DFT results

| compound | case | method | cell volume per atom [Å^3/atom] |
|---|---|---|---|
| orthorhombic magnesium silicon nitride | (100) biaxial strain, ε = -1% | SevenNet-0+D3(BJ) (machine-learned potential) | 10.5 |